Simulation summary

Compound  Case  Functional  Remark  Result
monolayer PtSSe on monolayer PtSe2, Se-Pt-S from the bottom, in AbC CbA stacking  sites lettered from the bottom, anions in capitals, strained to a common lattice  DFT-LDA  not checked against measurements  E − E(AbC AcB) 124.56 meV per unit cell; vertical distance between the nearest atomic planes of adjacent layers 3.738 Å; electrostatic potential step Δφ across the slab (vacuum above minus below) -670.8 mV
an antiparallel bilayer of CdI2-type CaBr2 midway between AbC AcB and AbC BaC stacking  sites lettered from the bottom, anions in capitals  HSE06-D3(BJ) on r²SCAN+rVV10 geometries  not checked against measurements; sensitive to the layer spacing, which this method didn't relax  E − E(AbC AcB) 21.67 meV per unit cell
an antiparallel bilayer of CdI2-type CaCl2 midway between AbC AcB and AbC BaC stacking  sites lettered from the bottom, anions in capitals  DFT-LDA  not checked against measurements  E − E(AbC AcB) 16.59 meV per unit cell; vertical distance between the nearest atomic planes of adjacent layers 2.932 Å
monolayer ZrSSe on monolayer ZrSe2, S-Zr-Se from the bottom, in AbC CbA stacking  sites lettered from the bottom, anions in capitals, strained to a common lattice  HSE06-D3(BJ) on r²SCAN+rVV10 geometries  not checked against measurements; sensitive to the layer spacing, which this method didn't relax  E − E(AbC AcB) 108.10 meV per unit cell